Simulation summary

a-InGaZnO₄ at a low density of 5.53 g/cm³, O atom (bonded to 1 In, 1 Ga and 1 Zn; to 2 In, 1 Ga and 1 Zn without the defect; 2.18 Å from the defect) at an O vacancy holding one H (charge -1; as H on metal; the missing O was bonded to 2 In and 1 Ga; nearest metals In at 1.9 Å, Ga at 1.9 Å, In at 2.1 Å, Zn at 3.9 Å and Zn at 3.9 Å) | r²SCAN (remark: such values missed their lab check; a learned potential made the glass; metals trap two of the electrons, and in HSE06 such forms are almost never as stable as charge +1) | NQCC C_Q for ¹⁷O: 3.11 MHz | EFG asymmetry parameter η: 0.69